crystal	theory	remark	log10(k_obs/s⁻¹) under pseudo-first-order conditions, 100 Pa co-reactant, 400 °C
gas-phase reaction GaF3 + H2S → GaF2(SH) + HF	transition-state theory on r²SCAN-D4//PBE0-D3(BJ)	not checked against measurements; the saddle lies below the separated products; the reactants first form a complex; the barrier from the reactants' complex may be much higher	6.6